DFT results

Task: estimate the r²SCAN+rVV10 result for the (100) surface of monoclinic (P21/c) HfO2 (with water at a chemical potential of -1.0 eV from a free molecule's energy at 0 K, lowest termination found) (remark: this method missed its lab check).
Answer: surface energy 1.09 J/m²

Task: estimate the r²SCAN+rVV10 result for the (100) surface of α-PbO2-type (Pbcn) TiO2 (bare, lowest termination found) (remark: not checked against measurements).
Answer: surface energy 1.73 J/m²

Task: estimate the r²SCAN+rVV10 result for the (100) surface of non-polar orthorhombic (Pbcn) ZrO2 (bare, lowest termination found) (remark: not checked against measurements; the Pbcn crystal isn't quite a minimum).
Answer: surface energy 2.12 J/m²

Task: estimate the r²SCAN+rVV10 result for the (-101) facet of monoclinic Hf₀.₅Zr₀.₅O₂ (space group P21/c) (bare, lowest termination found) (remark: not checked against measurements).
Answer: surface energy 1.74 J/m²